First-principles data

compound, space group, case, functional, result
Sc-Co-In compound Sc5Co2In4, "Pbam, No. 55", -, "r2SCAN, with independent particles", film's extinction coefficient k at 365 nm 2.73; film's refractive index n at 365 nm 2.30
Bi(N3)3 (bismuth(III) azide), "P-1, No. 2", (111) face, r2SCAN+D4, surface energy 0.3 J/m²